Computed values

amorphous Si3N4 surface with 4.3 NH2 nm⁻² and 4.3 NH nm⁻², reaction Ru(tmm)(CO)3 → Ru(tmm)(CO)2* + CO (Ru(tmm)(CO)3 = tricarbonyl(trimethylenemethane)ruthenium) at a full inhibitor layer of dichlorodimethylsilane (bound by SiMe2Cl2 + H* → SiC2H6Cl* + HCl; 2.6 per nm²), less one molecule per cell,, cell footprint 1.16 nm²
functional: r2SCAN+rVV10
remark: an unconfirmed saddle; one patch of a glass that a learned potential made; the slab has a lower form
Bader charge of the reacting N atom at the transition state: -1.53 e
Bader charge of the reacting Ru atom at the transition state: 0.86 e
Bader charge of the reacting C atom at the transition state: 1.14 e